Calculated properties

r2SCAN+rVV10 run on Cu(111) (clean surface), surface Cu atom (bonded to 9 Cu, and to O of the adsorbate; 0.1 Å above the adsorbate-free surface's top heavy atom; one of 3 alike) beside intact adsorbed Ge(OMe)4, adsorbed at a surface density of 1.14 × 10¹⁴ per cm² (remark: at best metastable, as a reacted form is lower) finished: shortest Cu–Cu bond = 2.49 angstrom, longest Cu–Cu bond = 2.61 angstrom, Cu–O(ads) bond length = 1.99 angstrom